First-principles data

nitrided SiO2 on the polar faces of 4H-SiC, C atom (bonded to 4 Si at 1.88 to 1.93 Å; 0.7 Å into the 4H-SiC from the interface at the C face (000-1) of 4H-SiC) in a stack by HSE06 (remark: one small model of the interface) => intrinsic-atomic-orbital (IAO) charge of C (ground state) -1.10 e